Ga vacancy near the interface of SiO2 on the polar faces of GaN, 6.0 Å into the GaN from interface 1, the Ga face, (0001), of GaN against SiO2, at a site bonded to 4 N
functional: r2SCAN
remark: one site in one model; a metastable level in HSE06; the defect moves or rebonds away from this site; the same calculation in HSE06 missed its lab check
transition level above valence band of GaN (+2/+1): 0.30 eV
transition level above valence band of GaN (+1/0): 0.11 eV

F_N defect near the interface of Si3N4 with the polar faces of GaN, 6.1 Å into the GaN from interface 1, the Ga face, (0001), of GaN against Si3N4
functional: r2SCAN
remark: one site in one model; the same calculation in HSE06 missed its lab check
transition level above valence band of GaN (+2/0): 2.02 eV

near-interface H interstitial at HfO2 on GaN(0001), 0.1 Å into the GaN from interface 2, the N face, (000-1), of GaN against HfO2, bonded to 1 N at charge +1, bonded to 2 Hf at charge -1
functional: TASK
remark: one site in one model; a metastable level in HSE06; the H stays a proton, with its electrons on the stack's own atoms; the same calculation in HSE06 missed its lab check
transition level above valence band of GaN (0/-1): 1.52 eV